DFT results

We ran r2SCAN meta-GGA on tetragonal AlGaPoS4 in I-4 and found that its εs is 12.2.
We ran r2SCAN meta-GGA on cubic Ba2O6PbZr in Fm-3m and found that its εs is 37.1.
We ran DFT (PBEsol) on triclinic La2NaO4S2Ta in P1 and found that its εs is 21.2.
When rhombohedral AlAs2Ga3P2 in R3m (biaxially strained by +2% in the (11-20) plane) is calculated with r2SCAN meta-GGA (remark: doubtful), the εs is 12.1.
When monoclinic BaH3ISr in C2/m is calculated with DFT (PBEsol), the εs is 11.7.
When monoclinic Ba2PbS4Sr in P2/m is calculated with DFT (PBEsol), the εs is 21.9.
We ran DFT (PBEsol) on tetragonal KNaP2Zn2 in P4mm (remark: doubtful) and found that its εs is 16.3.
In the lab, AgCl (Fm-3m) shows a static permittivity of 11.2 (298 K, at 1 MHz). When rock-salt AgCl in Fm-3m is calculated with r2SCAN meta-GGA, the εs is 10.9.
We ran r2SCAN meta-GGA on YGaAl3N5 in Imm2 (+0.5% biaxial strain in the (100) plane) and found that its εs is 10.3.
When Si3GeN4 in Pm is calculated with DFT (PBEsol), the εs is 9.0.
When Ba2GaTaO6 in Fm-3m is calculated with DFT (PBEsol), the εs is 28.3.
We ran DFT (PBEsol) on CdInAlSe3Te in P1 (+1.2% uniaxial strain along [100]) (remark: doubtful) and found that its εs is 11.0.